## amorphous multicomponent oxide with In, Ga and Zn cations in a mole ratio of 1:2:1, Ga atom (neighbours O at 1.86, 1.87, 1.87 and 1.88 Å; nearest metal Ga at 2.88 Å; 2.31 Å from the defect) at an O vacancy (charge +2; the missing O was bonded to 2 Ga and 1 Zn; nearest metals Zn at 2.2 Å, Ga at 2.3 Å, Ga at 2.3 Å, Ga at 3.0 Å and Ga at 3.2 Å)
LAK on r2SCAN geometries results
remark: such values missed their lab check; a learned potential made the glass
C_Q(⁷¹Ga): 9.5 MHz
electric field gradient asymmetry parameter: 0.33

## amorphous multicomponent oxide with In, Ga and Zn cations in a mole ratio of 2:3:1, Ga atom (bonded to 4 O; 3.31 Å from the defect) at interstitial H (charge -1; as a hydroxyl; nearest metals Ga at 2.4 Å, In at 2.6 Å, Ga at 2.6 Å, In at 3.0 Å and Zn at 3.1 Å)
LAK on r2SCAN geometries results
remark: such values missed their lab check; a learned potential made the glass; metals trap two of the electrons, and in HSE06 such forms are almost never as stable as charge +1
C_Q(⁷¹Ga): 17.4 MHz

## amorphous gallium zinc oxide with an atomic Ga:Zn ratio of 1:1, Ga atom (bonded to 4 O; 3.75 Å from the defect) at an O vacancy holding one H (charge -1; as H on metal; the missing O was bonded to 1 Ga and 3 Zn; nearest metals Ga at 1.5 Å, Zn at 1.7 Å, Zn at 1.8 Å, Zn at 2.0 Å and Ga at 3.3 Å)
HSE06 on r2SCAN geometries results
remark: such values missed their lab check; a learned potential made the glass; metals trap two of the electrons, and in HSE06 such forms are almost never as stable as charge +1; the sign means little, as η is near 1
C_Q(⁷¹Ga): -21.7 MHz

## amorphous multicomponent oxide with In, Ga and Zn cations in a mole ratio of 1:3:2, Ga atom (bonded to 4 O at 1.83 to 1.89 Å), defect-free, quenched sample 2
r2SCAN meta-GGA results
remark: such values missed their lab check; a learned potential made the glass
C_Q(⁷¹Ga): 15.5 MHz
electric field gradient asymmetry parameter: 0.88

## amorphous gallium zinc oxide with an atomic Ga:Zn ratio of 5:1, Ga atom (neighbours O at 1.87, 1.89, 1.92, 2.05 and 2.18 Å; nearest metal Zn at 3.08 Å; 2.62 Å from the defect) at interstitial H (charge +1; as a hydroxyl; nearest metals Ga at 2.4 Å, Zn at 2.4 Å, Ga at 2.6 Å, Ga at 3.1 Å and Ga at 3.2 Å)
r2SCAN meta-GGA results
remark: such values missed their lab check; a learned potential made the glass
C_Q(⁷¹Ga): 16.1 MHz
electric field gradient asymmetry parameter: 0.02

## InGaZnO4 with an amorphous structure, Ga atom (bonded to 4 O; 2.99 Å from the defect) at interstitial H (charge +1; as a hydroxyl; nearest metals Ga at 2.5 Å, Zn at 2.5 Å, Zn at 2.7 Å, Ga at 2.8 Å and Ga at 3.0 Å)
r2SCAN meta-GGA results
remark: such values missed their lab check; a learned potential made the glass; includes a lasting rearrangement of the glass
C_Q(⁷¹Ga): 18.0 MHz
electric field gradient asymmetry parameter: 0.47

## amorphous Ga2O3, Ga atom (bonded to 5 O; 3.54 Å from the defect) at interstitial H (charge +1; as a hydroxyl; nearest metals Ga at 2.5 Å, Ga at 2.6 Å, Ga at 2.9 Å, Ga at 3.0 Å and Ga at 3.3 Å)
LAK on r2SCAN geometries results
remark: such values missed their lab check; a learned potential made the glass; the sign means little, as η is near 1
C_Q(⁷¹Ga): -17.9 MHz

## amorphous multicomponent oxide with In, Ga and Zn cations in a mole ratio of 3:1:2, Ga atom (bonded to 4 O; 2.77 Å from the defect) at an O vacancy holding two H (charge 0; as two H on metals; the missing O was bonded to 2 In and 1 Ga; nearest metals In at 1.8 Å, Ga at 2.1 Å, In at 2.4 Å, Ga at 3.1 Å and Zn at 3.4 Å)
HSE06 on r2SCAN geometries results
remark: such values missed their lab check; a learned potential made the glass; includes a lasting rearrangement of the glass
C_Q(⁷¹Ga): 19.8 MHz

## amorphous indium gallium oxide with an atomic In:Ga ratio of 1:1, Ga atom (bonded to 5 O; 3.22 Å from the defect) at an O vacancy holding two H (charge 0; as two H on metals; the missing O was bonded to 1 In and 2 Ga; nearest metals Ga at 1.9 Å, Ga at 2.0 Å, In at 2.2 Å, In at 3.2 Å and Ga at 3.2 Å)
LAK on r2SCAN geometries results
remark: such values missed their lab check; a learned potential made the glass; the sign means little, as η is near 1
C_Q(⁷¹Ga): -19.1 MHz

## amorphous indium gallium oxide with an atomic In:Ga ratio of 3:1, Ga atom (bonded to 5 O; 4.00 Å from the defect) at interstitial H (charge +1; as a hydroxyl; nearest metals Ga at 2.4 Å, In at 2.5 Å, Ga at 2.5 Å, In at 2.6 Å and In at 3.3 Å)
r2SCAN meta-GGA results
remark: such values missed their lab check; a learned potential made the glass
C_Q(⁷¹Ga): -14.6 MHz
electric field gradient asymmetry parameter: 0.89

## amorphous multicomponent oxide with In, Ga and Zn cations in a mole ratio of 1:3:6, Ga atom (bonded to 4 O; 3.15 Å from the defect) at an O vacancy holding one H (charge -1; as H on metal; the missing O was bonded to 1 In and 2 Zn; nearest metals Zn at 1.8 Å, In at 2.1 Å, Zn at 2.8 Å, Zn at 2.8 Å and Zn at 3.0 Å)
r2SCAN meta-GGA results
remark: such values missed their lab check; a learned potential made the glass; it may ionize in a larger cell; metals trap two of the electrons, and in HSE06 such forms are almost never as stable as charge +1
C_Q(⁷¹Ga): -8.5 MHz
electric field gradient asymmetry parameter: 0.39

## amorphous In-Ga oxide (In:Ga = 2:1), Ga atom (bonded to 4 O at 1.82 to 1.90 Å), defect-free, quenched sample 1
r2SCAN meta-GGA results
remark: such values missed their lab check; a learned potential made the glass
C_Q(⁷¹Ga): 15.9 MHz
electric field gradient asymmetry parameter: 0.80

## amorphous In-Ga-Zn oxide (In:Ga:Zn = 1:4:1), Ga atom (bonded to 4 O at 1.80 to 1.90 Å), defect-free, quenched sample 1
r2SCAN with semicore states results
remark: such values missed their lab check; a learned potential made the glass
C_Q(⁷¹Ga): 24.7 MHz

## amorphous In-Ga-Zn oxide (In:Ga:Zn = 2:2:1), Ga atom (bonded to 4 O at 1.80 to 1.86 Å) (the higher in coupling of 2 such), defect-free, quenched sample 2
r2SCAN with semicore states results
remark: such values missed their lab check; a learned potential made the glass
C_Q(⁷¹Ga): 21.3 MHz

## amorphous multicomponent oxide with In, Ga and Zn cations in a mole ratio of 2:1:1, Ga atom (bonded to 4 O at 1.82 to 1.87 Å), defect-free, quenched sample 2
HSE06 on r2SCAN geometries results
remark: such values missed their lab check; a learned potential made the glass
C_Q(⁷¹Ga): -12.4 MHz

## amorphous indium gallium oxide with an atomic In:Ga ratio of 1:2, Ga atom (bonded to 5 O; to 4 O without the defect; 2.50 Å from the defect) at interstitial H (charge -1; as a hydroxyl; nearest metals Ga at 2.5 Å, In at 2.6 Å, Ga at 2.6 Å, In at 2.8 Å and Ga at 2.9 Å)
HSE06 on r2SCAN geometries results
remark: such values missed their lab check; a learned potential made the glass; metals trap two of the electrons, and in HSE06 such forms are almost never as stable as charge +1; includes a lasting rearrangement of the glass
C_Q(⁷¹Ga): -14.2 MHz

## amorphous multicomponent oxide with In, Ga and Zn cations in a mole ratio of 10:1:1, Ga atom (bonded to 4 O at 1.81 to 1.88 Å), defect-free, quenched sample 4
LAK on r2SCAN geometries results
remark: such values missed their lab check; a learned potential made the glass
C_Q(⁷¹Ga): 14.3 MHz

## amorphous In-Ga oxide (In:Ga = 1:5), Ga atom (bonded to 4 O; 3.99 Å from the defect) at an O vacancy holding one H (charge +1; as H on metal; the missing O was bonded to 3 Ga; nearest metals Ga at 1.8 Å, Ga at 2.2 Å, Ga at 2.3 Å, Ga at 2.8 Å and Ga at 3.4 Å)
HSE06 on r2SCAN geometries results
remark: such values missed their lab check; a learned potential made the glass
C_Q(⁷¹Ga): -13.2 MHz

## amorphous In-Ga-Zn oxide (In:Ga:Zn = 1:1:2), Ga atom (bonded to 4 O at 1.82 to 1.88 Å), defect-free, quenched sample 6
LAK on r2SCAN geometries results
remark: such values missed their lab check; a learned potential made the glass
C_Q(⁷¹Ga): -13.1 MHz

## amorphous multicomponent oxide with In, Ga and Zn cations in a mole ratio of 4:2:3, Ga atom (with a share of the trapped electrons; neighbours O at 1.86, 1.89 and 1.90 Å; nearest metal In at 2.69 Å; 1.5 Å from the defect) at an O vacancy (charge 0; the missing O was bonded to 1 In, 1 Ga and 1 Zn; nearest metals Ga at 1.5 Å, In at 1.7 Å, Zn at 2.3 Å, In at 3.2 Å and Zn at 3.4 Å)
r2SCAN meta-GGA results
remark: such values missed their lab check; a learned potential made the glass; the sign means little, as η is near 1
C_Q(⁷¹Ga): 12.3 MHz
electric field gradient asymmetry parameter: 0.98

## amorphous Ga-Zn oxide (Ga:Zn = 2:1), Ga atom (bonded to 5 O at 1.85 to 2.08 Å), defect-free, quenched sample 1
LAK on r2SCAN geometries results
remark: such values missed their lab check; a learned potential made the glass
C_Q(⁷¹Ga): 15.4 MHz